With r2SCAN, we obtain for an O atom (bonded to 2 Ga and 2 Zn; 2.67 Å from the defect) at interstitial H (charge -1; as a hydroxyl; nearest metals Ga at 2.4 Å, Ga at 2.6 Å, Zn at 2.9 Å, In at 2.9 Å and Zn at 3.0 Å) in InGaZnO₄ (amorphous) (remark: not checked against measurements; a learned potential made the glass; it may ionize in a larger cell; metals trap two of the electrons, and in HSE06 such forms are almost never as stable as charge +1; includes a lasting rearrangement of the glass; without the cell's charged background, about 0.2 eV higher per unit of positive charge; with the core hole its sign may differ) an initial-state contribution to the O 1s binding energy shift from the average over O atoms in the defect-free film of 0.05 eV and a ΔE_B(O 1s, initial state) with respect to the same site in the defect-free cell of 0.15 eV.

Calculations on an O atom (bonded to 2 Ga and 1 Zn; 2.57 Å from the defect) at an O vacancy holding one H (charge -1; as H on metal; the missing O was bonded to 1 Ga and 2 Zn; nearest metals Ga at 1.8 Å, Zn at 2.0 Å, Zn at 2.6 Å, Zn at 3.2 Å and Zn at 3.7 Å) in amorphous In-Ga-Zn oxide (In:Ga:Zn = 1:1:2) with r2SCAN (remark: not checked against measurements; a learned potential made the glass; it may ionize in a larger cell; metals trap two of the electrons, and in HSE06 such forms are almost never as stable as charge +1; includes a lasting rearrangement of the glass; without the cell's charged background, about 0.2 eV higher per unit of positive charge; with the core hole its sign may differ) yield an initial-state contribution to the O 1s binding energy shift from the average over O atoms in the defect-free film of 0.32 eV and a ΔE_B(O 1s, initial state) with respect to the same site in the defect-free cell of 0.26 eV.

Calculations on an O atom (bonded to 3 In and 1 Ga; 2.93 Å from the defect) at an O vacancy (charge 0; the missing O was bonded to 2 In and 1 Ga; nearest metals Ga at 1.8 Å, In at 2.1 Å, In at 2.6 Å, In at 3.1 Å and In at 3.2 Å) in a-In–Ga–Zn–O with cation ratio In:Ga:Zn = 10:1:1 with r2SCAN (remark: not checked against measurements; a learned potential made the glass; it may ionize in a larger cell; with the core hole its sign may differ) yield an initial-state contribution to the O 1s binding energy shift from the average over O atoms in the defect-free film of 0.12 eV and a ΔE_B(O 1s, initial state) with respect to the same site in the defect-free cell of 0.06 eV.

Calculations on an O atom (bonded to 1 In and 2 Ga; 3.62 Å from the defect) at interstitial H (charge -1; as a hydroxyl; nearest metals In at 2.6 Å, In at 2.7 Å, Ga at 2.8 Å, In at 2.8 Å and In at 3.0 Å) in amorphous InGaO_x (In/Ga = 1/1) with r2SCAN (remark: not checked against measurements; a learned potential made the glass; the structure isn't a minimum in HSE06; metals trap two of the electrons, and in HSE06 such forms are almost never as stable as charge +1; includes a lasting rearrangement of the glass; without the cell's charged background, about 0.2 eV higher per unit of positive charge; with the core hole its sign may differ) yield an initial-state contribution to the O 1s binding energy shift from the average over O atoms in the defect-free film of -0.10 eV and a ΔE_B(O 1s, initial state) with respect to the same site in the defect-free cell of -0.11 eV.